First-principles data

CoIn5Sc [P4/mmm] by HSE -> density of states within about 0.4 eV of the Fermi level 0.303 states/eV per atom
AlC2MoNb2 [P3m1], V_{C}^{0} defect (site 4 of 4), 48 atoms per supercell by HSE -> density of states within about 0.4 eV of the Fermi level 0.308 states/eV per atom
CdI2-type Te2Zr, K_{Zr} defect, 1 of 9 replaced by HSE12s -> density of states within about 0.4 eV of the Fermi level 0.311 states/eV per atom
NbRhRuSc [F-43m], Sc_{Rh}^{0} defect, 32 atoms per supercell by vdW-DF2 -> density of states within about 0.4 eV of the Fermi level 0.876 states/eV per atom
C27Ca2Ta25 [I4/mmm], pair in the middle configuration by HSE -> density of states within about 0.4 eV of the Fermi level 0.249 states/eV per atom
SbSe4Ti, V_{Se}^{0} defect (next to 1 Sb and 2 Ti) in a sheet, 36 atoms per supercell by r²SCAN -> density of states within about 0.4 eV of the Fermi level 0.279 states/eV per atom
La2Rh4GaSn3 [C222] by r²SCAN -> density of states within about 0.4 eV of the Fermi level 0.669 states/eV per atom
La8Sb3SnTe4 [R-3m] by r2SCAN+D3(BJ)-ATM -> density of states within about 0.4 eV of the Fermi level 0.399 states/eV per atom
Al3FeZr2 [R-3m], Zr_{Fe}^{0} defect, 24 atoms per supercell by r²SCAN (remark: doubtful) -> density of states within about 0.4 eV of the Fermi level 0.704 states/eV per atom, spin polarisation near the Fermi level 6.70 %, net spin moment of the cell 3.082 μB
Ag2F6Ir [P-31m], V_{Ag}^{0} defect, 27 atoms per supercell by r2SCAN+rVV10 -> density of states within about 0.4 eV of the Fermi level 0.365 states/eV per atom, spin polarisation near the Fermi level -78.54 %, net spin moment of the cell 4 μB, largest spin moment on one atom 0.708 μB
Mg6PtRh2 [P-3m1], Ni_{Rh} defect, 1 of 8 replaced by GGA-PBEsol -> density of states within about 0.4 eV of the Fermi level 0.356 states/eV per atom
AuCoTi2 [P2_1/m] by r²SCAN -> density of states within about 0.4 eV of the Fermi level 0.784 states/eV per atom
Rh3TiZr2 [Immm], Zr_{i}^{0} defect, 36 atoms per supercell by r2SCAN+rVV10 -> density of states within about 0.4 eV of the Fermi level 0.578 states/eV per atom
ordered Mn3Ge0.5Si0.5 [P4/mmm] by r2SCAN+rVV10 -> density of states within about 0.4 eV of the Fermi level 0.673 states/eV per atom, spin polarisation near the Fermi level -33.33 %, largest spin moment on one atom 3.317 μB
MoNbTe8W2 [P3m1] by DFT-LDA -> density of states within about 0.4 eV of the Fermi level 0.290 states/eV per atom
Al4Fe7Ge6 [Im-3m], Sn_{Al} defect, 1 of 8 replaced by GGA-PBEsol -> density of states within about 0.4 eV of the Fermi level 0.610 states/eV per atom, spin polarisation near the Fermi level -64.23 %, net spin moment of the cell 16.68 μB, largest spin moment on one atom 1.606 μB